Calculated properties

formula; system; functional; remark; total-energy difference, final state (relaxed slab, departed species at rest) minus initial state (undisturbed slab, free projectile) [eV]
Si(100)-(2×1), with one Cl on each dimer atom, after 6.8 exchanges per nm² of Cl for F; one impact of a neutral 25 eV Ar atom, incident along the normal, aimed at a point 0.1 Å from the highest Si atom, on a line that passes 0.59 Å from F 1.5 Å above the top and 0.10 Å from Si at the top, slab at 0 K; r²SCAN+rVV10 on r²SCAN geometries; "not checked against measurements; one trajectory, not a mean"; 3.21
hydroxylated monoclinic HfO2(001), with 7.6 bridging OH per nm², after adding 7.6 HF per nm²; one impact of a neutral 25 eV Ar atom, incident along the normal, aimed at a point 0.1 Å from the highest Hf atom, on a line that passes 0.70 Å from F at the top and 1.99 Å from H at the top, slab at 0 K; DFT-r2SCAN; "not checked against measurements; a longer run might end differently; one trajectory, not a mean"; 2.88
uncovered Cu(100) substrate; one impact of a neutral 50 eV Ar atom, at normal incidence, lateral offsets 0.95 Å and 1.75 Å from two Cu atoms at the top, surface at 0 K; r²SCAN+rVV10 on r²SCAN geometries; "not checked against measurements; an atom ended towards the impact's periodic image; one trajectory, not a mean"; 1.93
β-Si3N4 (0001) face with 6.0 Si–H/nm² plus 6.0 NH/nm²; one impact of a neutral 50 eV Ar atom, normal incidence, impact parameter 0.10 Å to H (0.6 Å above the top) and 0.53 Å to N (0.2 Å below the top), slab at 0 K; PBEsol on r²SCAN geometries; "not checked against measurements; a longer run might end differently; one trajectory, not a mean"; 9.20